Simulation summary

| Formula | Symmetry | System | Method | Remark | Result |
|---|---|---|---|---|---|
| reaction NH2* + O* → NH* + OH* on Ni/Si-terminated NiSi(010) (axes b < a < c) | - | - | optB88-vdW//rev-vdW-DF2 | the same calculation in rev-vdW-DF2 missed its lab check | energy barrier measured from the isolated adsorbed reactants 1.05 eV |
| baddeleyite-type HfO2 | - | Co on the Hf site, overall spin moment 4 μB when the defect charge is +1, 5 μB when it is 0, metastable arrangement when it is +1 | DD-r2SCAN | the same atoms are lower as another defect; may be a broken-symmetry spin state; the host itself traps this carrier about as well | (+1/0) charge transition level above the VBM 0.78 eV; donor ionization energy (+1/0) 5.80 eV |
| the reaction PO* → O* + P* on Ru(10-15) | - | - | rev-vdW-DF2 | this method missed its lab check | forward activation barrier from the adsorbed reactant 0.49 eV |
| β-Ga2O3 | C2/m, No. 12 | Ga vacancy, charge -2, spin 1/2, on the Ga site with 4 O at a mean 1.84 Å, about Cs symmetry, nucleus: Ga with 6 O at 1.92 to 2.05 Å, part of the defect, 3.64 Å from the atom with the most spin | PBEsol on HSE06 geometries | the state is in doubt; the isotropic part lacks core polarization | A_iso(⁶⁹Ga) -7.96 MHz; anisotropic part (A∥ − a_iso)/2 of the ⁶⁹Ga hyperfine interaction 0.42 MHz |